DFT results

Formula, Space group, System, Functional, Calculated widest band gap in the vicinity of the Fermi level [eV], Calculated ε(lowest unoccupied) − ε(highest occupied) [eV]
Y2ScGaN4, C2/m, "neutral scandium-on-gallium antisite, 32-atom host supercell", DFT (PBEsol), 0.360, 0.360